DFT results

We ran scalar-relativistic PBE0 on an isolated pair of neutral Ti and Bi atoms (lowest electronic state found, relative to the separate atoms) (remark: not checked against measurements) and found that its interaction energy (0.7 Å apart) is 782.6 eV, its interaction energy (0.8 Å apart) is 475.2 eV, its interaction energy (0.9 Å apart) is 302.7 eV and its interaction energy (1 Å apart) is 199.5 eV.

When the band of the bend of SiH bonded to three C (the highest in wavenumber of 3 such; one mode per cell) at the reacting site after the step SiH4(g) → SiH3* + H* (at two bonded surface atoms (bare Si and bare C)) on (11-20)-oriented 4H-SiC with hydrogen surface termination outside the reaction site (cell area 1.1 nm²) is calculated with PBEsol (remark: not checked against measurements; the product may have lower forms; rough, from few k-points), the infrared intensity (per cell, summed over both in-plane directions) is 43 km/mol.

When the point defect Vac_Ga in zinc-blende gallium(III) phosphide (charge -2, spin 1/2, about C3v symmetry, nucleus: Ga with 4 P at 2.32 to 2.39 Å, 4.48 Å from the atom with the most spin, mean of 6 alike) is calculated with r2SCAN on HSE06 geometries, the net spin on the atom (in its Voronoi cell) is -0.001 electrons.

When the aqueous cleavage of the Ti-N bond of Ti(OH)3-NHTi(OH)3 (a cluster model of the oxidised surface of a nitride of Ti) by H2O2 (keeping its O-O bond) (3 further explicit waters, etchant at 1 mol/L, a path on which the metal first binds the new group) is calculated with ωB97M-V/SMD//B3LYP-D4 (remark: this method missed its lab check; in ωB97M-V/SMD it lies below a neighboring minimum, so is no barrier from that side; includes the metal's uptake of water; the metal may hold too few waters; forms with a further bridge, which can be much lower, were left out), the Gibbs energy of the third transition state relative to the separated reactants (Ti-O forms and H transfer, 25 °C) is -25.6 kJ/mol.

We ran PBEsol on an ordered alloy formed by replacing 1 out of every 8 Al atoms with Y in aluminum nitride (AlN) (space group P63mc) (wurtzite, charge-neutral Al7YN8 supercell, space group P3m1) and found that its mean lattice constant a (of the host's cell) is 3.204 Å and its mean lattice constant c (of the host's cell) is 5.071 Å.

We ran RPBE//rev-vdW-DF2 on the reaction CH3CC* → CH2CC* + H* on Ni-terminated δ-Ni2Si(100) (axes b < a < c) (remark: not checked against measurements) and found that its reaction energy (each species adsorbed separately) is 0.76 eV.

We ran RPBE on PBEsol geometries on Ag on W's site at the 1/2⟨111⟩ screw dislocation in W (space group Im-3m) (Burgers vector 1/2⟨111⟩, line along ⟨111⟩, one defect per 8.2 Å of line) (remark: the same calculation in r2SCAN missed its lab check) and found that its binding energy to the dislocation (positive if they attract) is 0.97 eV.

We ran r2SCAN+rVV10//rev-vdW-DF2 on adsorbed SiCl2F on Si-terminated tetragonal WSi2(112) (remark: the same calculation in rev-vdW-DF2 missed its lab check; some starts fell apart, so it may be short-lived) and found that its formation energy (against HF(g), SiH4(g), HCl(g) and H2(g)) is -4.13 eV.

We ran ωB97M-V/SMD//B3LYP-D4 on the third intermediate in the aqueous cleavage of the In-As bond of In(OH)2(H2O)-AsH2 (a cluster model of InAs) by H2SO4 (3 further explicit waters, etchant at 1 mol/L, its parts already together, a path on which the metal first binds the new group; at this point: with the bond whole and a new group other than water on the metal) and found that its In-As Wiberg bond order (bond to the leaving group) is 0.60, its intrinsic atomic orbital charge on the central In is 1.42 e and its intrinsic atomic orbital charge on the leaving As is 0.33 e.

We ran PBE0-D3(BJ)/SMD//B3LYP-D4 on the aqueous cleavage of the Si-Si bond of Si(BH3⁻)(SiH3)(OH)-SiH3 (a cluster model of silicon with boron) by OH⁻ (3 extra explicit H2O, [etchant] = 1 M, direct, adduct-free alternative to the lowest pathway found) (remark: this method missed its lab check; continuum solvation is poor at so high a charge) and found that its Gibbs energy barrier at 25 °C (largest rise from the reactants or any minimum reached first) is 83.0 kJ/mol.

When the reaction MoCp(CO)2(NO)* → MoCp(CO)(NO)* + CO* on Mo(110) precovered with 11.4 O per nm² (surface cell area 1.75 nm²) is calculated with optB88-vdW//rev-vdW-DF2 (remark: this method puts whole depositions too far uphill; the layer rearranges into a higher form than its reference, and a lower one may exist; the layer has a lower arrangement that the search missed), the reaction energy (each species adsorbed separately) is -0.55 eV.

When the aqueous cleavage of the Si-Ge bond of Si(GeH3)2(OH)-GeH3 (a cluster model of SiGe) by F⁻ (3 further explicit waters, etchant at 1 mol/L, associative path) is calculated with LC-ωPBE-D3(BJ)/SMD//B3LYP-D4 (remark: this method missed its lab check; no saddle was found, so a constrained structure stands in for it), the Gibbs energy of the second transition state relative to the separated reactants (Si-Ge breaks, 25 °C) is 71.9 kJ/mol.

When gaseous RuBr(CO)4 (name: bromotetracarbonylruthenium) is calculated with ωB97M-V//ωB97X-D3(BJ), the root-mean-square radius of the orbital emptied by vertical ionization is 1.9 Å.

When Ti(CH3CH(CH3)O)4 adsorbed on Si-terminated C54-TiSi2(111) precovered with 8.8 Si per nm² (surface cell area 1.82 nm²) is calculated with optB88-vdW//rev-vdW-DF2 (remark: the same calculation in rev-vdW-DF2 missed its lab check on clean surfaces; the search may have missed a lower arrangement of the layer), the adsorption energy (negative if bound) is -1.96 eV.

When the reaction RuO4 → RuO3* + O* at a full inhibitor layer of benzotriazole (bound by benzotriazole → C6H4N3* + ½ H2; 5.0 per nm²) on clean TiN(100) (1.78 nm² supercell) is calculated with rev-vdW-DF2//r2SCAN+rVV10 (remark: not checked against measurements; the top may be a constrained point on the way into the layer), the transition-state energy (relative to the separated reactants) is 2.47 eV and the shift of the transition-state energy by the inhibitor (inhibited less uninhibited surface, each at its best site) is 8.09 eV.

We ran r2SCAN+rVV10 on a C atom (in CH3O; bonded to 3 H and O) of reacted SiPh(OMe)3 (split into C8H11O2Si (on O) and CH3O (on Si)) on dried a-SiO2 slab with a free OH coverage of 1.4 nm⁻² and strained Si exposed at the surface (0.69 nm⁻² coverage) (remark: one small patch, and a learned potential made the glass; the surface is metastable, as it has a lower form; other products may be lower) and found that its bond length C-H is 1.09 Å, its bond length C-O is 1.43 Å and its height above the adsorbate-free surface's top heavy atom is 1.1 Å.

When polar orthorhombic Hf0.5Zr0.5O2 (space group Pca2_1) with 3.12% of the cations replaced by Gd and 1.56% of the anions replaced by F (unstressed, one Zr16Hf15GdO63F SQS, uniform polarization inversion, polar → tetragonal → reversed polar) is calculated with r2SCAN+rVV10 (remark: this method missed its lab check; real films switch at far lower fields), the intrinsic coercive field from the path's steepest slope (forward) is 13.0 MV/cm and the intrinsic coercive field from the path's steepest slope (backward) is 13.7 MV/cm.

We ran transition-state theory on r2SCAN+rVV10 with PBEsol's prefactor on a single Mo adatom on Cu(100) with Mo in a quarter of its top layer (remark: not checked against measurements; the added element's arrangement is assumed) and found that its rate per path of hopping in the easiest direction (25 °C) is 1.9e-06 s⁻¹, its rate per path of hopping in the easiest direction (100 °C) is 0.010 s⁻¹, its rate per path of hopping in the easiest direction (250 °C) is 180 s⁻¹ and its rate per path of hopping in the easiest direction (400 °C) is 40000 s⁻¹.

When slip by 1/2[1-10] on (111) in InAs (space group F-43m) (in the shuffle set) is calculated with r²SCAN, the slip vector length is 4.320 Å.

We ran PBEsol on Na on Sn's site in rutile SnO2 (space group P42/mnm) (charge -3) and found that its on-site force constant of Na (softest direction) is 4.9 eV/Å², its on-site force constant of Na (intermediate direction) is 7.7 eV/Å² and its on-site force constant of Na (stiffest direction) is 9.3 eV/Å².

When the gas-phase dissociation SnCl2(PMe3) → SnCl2 + PMe3 is calculated with r2SCAN-D4//ωB97X-D3(BJ) (remark: not checked against measurements), the bond dissociation energy at 0 K is 1.17 eV.

We ran rev-vdW-DF2 on the elementary step AlH2(acac)* → AlH2* + acac* over the Ir(111) slab (acac: acetylacetonate) (remark: this method missed its lab check; the path may rise further; the barrier may be far too high, as the path may not begin at the reactant's lowest pose; only an estimate, as no saddle converged) and found that its energy of the transition state relative to the gas-phase reactant is -0.18 eV.

When Sr-substituted polar orthorhombic HfO2 with Sr on 3.12% of cation sites and 1.56% of the O sites vacant to compensate it ((111)-oriented film at -2% epitaxial strain, biaxial, one Hf31SrO63 special quasirandom structure, uniform switching through the t-phase) is calculated with PBEsol (remark: the same calculation in r2SCAN+rVV10 missed its lab check; the tetragonal structure is distorted; real films switch at far lower fields), the intrinsic coercive field from the path's steepest slope (forward) is 19.2 MV/cm and the intrinsic coercive field from the path's steepest slope (backward) is 9.6 MV/cm.

When a Ge dangling bond (backed by three Si) with added H near the interface of SiO2 on relaxed Si0.75Ge0.25(001) (0.6 Å into the Si0.75Ge0.25 from interface 2) is calculated with HSE06 (remark: one site in one model; a lower structure may be missing; this method missed its lab check), the passivation reaction energy (negative if exothermic) exchanging atoms with H2 molecules (Fermi level at mid-gap of Si0.75Ge0.25) is -0.83 eV.